When a defect pair of iron substituting for gallium and hafnium substituting for gallium in beta-Ga$_2$O$_3$ (C2/m, No. 12) (charge +1, spin 5/2, on the Ga site with 6 O at a mean 2.00 Å and the Ga site with 6 O at a mean 2.00 Å, about C1 symmetry) is calculated with r2SCAN on HSE06 geometries, the total spin population on the Fe atoms is 4.19 electrons, the total spin population on the Ga atoms is 0.04 electrons, the total spin population on the Hf atoms is 0.00 electrons and the total spin population on the O atoms is 0.76 electrons.
When a defect pair of iron substituting for gallium and indium substituting for gallium in GaN (charge +1, spin 2, about Cs symmetry) is calculated with DD-PBE0 on HSE06 geometries, the total spin population on the Fe atoms is 3.65 electrons, the total spin population on the Ga atoms is 0.13 electrons, the total spin population on the In atoms is 0.00 electrons and the total spin population on the N atoms is 0.21 electrons.